DFT results

| Compound | Space group | Case | Theory | Remark | Result |
|---|---|---|---|---|---|
| Cl on O's site in amorphous In-Zn oxide (In:Zn = 1:1) | - | at an O site originally bonded to In at 2.08 Å, In at 2.12 Å, In at 2.15 Å, Fermi level at the conduction band minimum, against ½Cl2 and ½O2 | HISS | a learned potential made the glass; not checked against measurements; one site in one model; may include the glass's own relaxation | E<sub>form</sub>, charge state -1 2.41 eV |
| a-Si<sub>3</sub>N<sub>4</sub> slab terminated by NH<sub>2</sub> (4.3 nm⁻²) and NH (4.3 nm⁻²) | - | reaction N-H* + Ru(EtCp)2 → N-Ru(EtCp)* + EtCpH (Ru(EtCp)2 = bis(ethylcyclopentadienyl)ruthenium) at a full inhibitor layer of acetic acid (bound by AcOH + NH2* → C2H3O2* + NH3; 4.3 per nm²), 1.16 nm² of surface per supercell | ωB97M-V//r2SCAN+rVV10 | not checked against measurements; its edge-sharing tetrahedra may be unusually reactive; one patch of a glass that a learned potential made; the slab has a lower form | ΔE, separated reactants → adsorbed products 1.47 eV; overall energy change of reaction from isolated reactants to isolated products 2.26 eV |
| SiO<sub>2</sub> | P3<sub>1</sub>21 | alpha-quartz form, [10-10] tensile test, cell otherwise relaxed | DFT (r2SCAN) | - | tensile stress (true) at 42.5% extension 68.2 GPa; tensile stress (true) at 43.8% extension 68.3 GPa |
| Ta3N5 | Cmcm | Zr on Ta's site, on the 4c site with 6 N neighbours at a mean 2.08 Å | r2SCAN with HSE06 band edges | less sure for a partly filled d or f shell; this method missed its lab check | (3+/1-) defect level above the top of the valence band 0.66 eV; (3+/1-) defect level below the bottom of the conduction band 1.61 eV |